DFT results

formula & symmetry & system & method & remark & result \\
\hline
Y$_2$InGa$_2$P$_5$ & #107 & - & OFR2 & - & calculated bandgap energy 0.00 eV \\
Ca5Ga4Ge & P4/mmm & - & DFT-LDA & - & atomic volume 22.3 Å^3/atom \\
SrNiCl6 & R-3 & - & DFT (PBEsol) & doubtful & static dielectric constant 11.5 \\
Fe$_2$TeS$_6$ & #136 & - & PET-OMat-S (machine-learned potential) & - & atomic volume 19.0 Å^3/atom \\
IrSnSe4 & P2/m & - & LDA (VWN) & - & near-Fermi-level density of states (DOS, window half-width ≈ 0.2 eV) 0.424 states/eV per atom \\
HfGeSi$_2$O$_8$ & #143 & under biaxial strain of -0.8% in the (0001) plane & DFT (r2SCAN) & - & calculated minimum direct band gap 5.282 eV \\
SrGeF6 & R-3m & - & DFT (r2SCAN) & - & bulk elastic modulus 67 GPa \\
Pt$_4$Ni$_3$Sn & #139 & magnetic ordering: ferromagnetic & DFT (PBEsol) & - & formation energy -0.22 eV per atom \\